Calculated properties

## first TS of acid hydrolysis of the In–As bond of In(OH)2(H2O)–AsH2 (InAs cluster model) with H3O⁺ in aqueous solution, no further explicit waters, etchant at 1 mol/L, hydrolysis; at this point: 2 H transfers
ωB97M-V/SMD//B3LYP-D4 results
Wiberg bond index of the In–As bond to the leaving group: 0.81
central In atomic charge (IAO): 1.46 e
IAO charge q(As) of the leaving atom: 0.11 e